DFT results

Q: What does r2SCAN+rVV10 give for a cluster of 6 Re atoms on the bare AlN(10-10) surface (most stable horizontal arrangement) (remark: the flat form isn't level)?
A: The minimum Re–Re distance within the cluster is 2.24 Å, the nearest-neighbor distance to a surface N atom is 1.96 Å, the Q_Bader of the cluster is -0.37 e, the net Hirshfeld spin moment of the cluster is 4.1 μB and the binding energy of the cluster to the surface, relative to the free cluster in the same frozen geometry (positive if bound) is 13.52 eV.

Q: What does GGA-PBEsol give for Re_2 cluster on the clean distorted cubic TaN(100) surface (most stable horizontal arrangement) (remark: a soft, vacancy-free slab, unlike the real crystal)?
A: The minimum Re–Re distance within the cluster is 2.42 Å, the nearest-neighbor distance to a surface N atom is 1.92 Å, the Q_Bader of the cluster is -0.41 e, the net Hirshfeld spin moment of the cluster is 0.0 μB and the binding energy of the cluster to the surface, relative to the free cluster in the same frozen geometry (positive if bound) is 8.47 eV.

Task: estimate the r2SCAN+rVV10 result for Re_2/m-HfO2(-111) (clean surface) (most stable horizontal arrangement).
Answer: minimum Re–Re distance within the cluster 2.22 Å, nearest-neighbor distance to a surface O atom 2.08 Å, Q_Bader of the cluster 0.32 e, net Hirshfeld spin moment of the cluster 1.8 μB and binding energy of the cluster to the surface, relative to the free cluster in the same frozen geometry (positive if bound) 4.48 eV